rev-vdW-DF2 run on RePtSe4 (P3m1, #156), under 0.5 GPa pressure finished: length of lattice vector a = 3.614 Å, c-axis lattice parameter = 11.30 Å, crystal density = 9.054 g/cc, mean nearest-neighbour (NN) spacing = 2.529 Å, average of the 6 shortest interatomic distances from the Pt site = 2.507 Å